Calculated properties

| compound | space group | functional | result |
|---|---|---|---|
| barium hexaboride | Pm-3m | DFT (r2SCAN) | colour CIELAB (L*) 63; colour CIELAB (a*) 0.00; colour CIELAB (b*) 1; colour CIELAB (C*) 1 |
| BaClCuO4P | P212121 | DFT (r2SCAN) | distance to the next valence band of its spin 0.01 eV |
| Fr2H4Pd | P42/mnm | r2SCAN+rVV10 | energy above hull 0.0 meV/atom; density 5.33 g/cm³; formation energy with spin-orbit coupling -0.313 eV/atom |
| YCoRu | Imma | DFT (r2SCAN) | interband ε2 (0.5 eV) 56; interband ε2 (0.75 eV) 56; interband ε2 (1 eV) 47; interband ε2 (1.25 eV) 43; interband ε2 (1.5 eV) 37; interband ε2 (2 eV) 28 |